First-principles data

transition-state theory on PBEsol with r²SCAN+rVV10's prefactor predicts that a single Cu adatom at an A-type step on Cu(111) with 50% Zn in the edge row, at every other site (remark: the same calculation in r2SCAN+rVV10 missed its lab check on barriers; the added element's arrangement is assumed) has an edge-diffusion jump rate per path along the base of the step at 25 °C of 2.9e+06 s⁻¹, an edge-diffusion jump rate per path along the base of the step at 100 °C of 5e+07 s⁻¹, an edge-diffusion jump rate per path along the base of the step at 250 °C of 1.3e+09 s⁻¹ and an edge-diffusion jump rate per path along the base of the step at 400 °C of 7.5e+09 s⁻¹.